3C-CSi, niobium at the carbon position (NbC), defect charge +3, off-center Nb resembling an interstitial next to a vacancy, scattering by free carriers excluded, 1e20 defects per cm³ by PBEsol (partly with r2SCAN force constants) + T-matrix and Boltzmann transport (remark: the same calculation in r2SCAN missed its lab check on dopants that give free carriers; the defect's scattering is probably a little low; may not be converged in the phonon mesh) -> lattice thermal conductivity at 200 K 190 W/(m K), lattice thermal conductivity at 400 K 113 W/(m K), lattice thermal conductivity at 600 K 84.5 W/(m K)